Within MACE-MPA-0+D3(BJ) (machine-learned potential), ordered Ge0.5Sn0.25Si0.25O2 in #6 is found to have a G_VRH of 131.0 GPa, a Young's modulus (Voigt–Reuss–Hill average) of 328.8 GPa, a maximum zone-centre vibrational frequency of the computational cell of 841.5 cm⁻¹ and an alloy formation enthalpy from the Pmn21 parent compounds GeSiO4 and GeSnO4 of 33.53 meV per atom.
Within DFT (PBE), a (110)-oriented surface of InLiO in #123 (8.6 Å film) is found to have a work function Φ of 4.10 eV.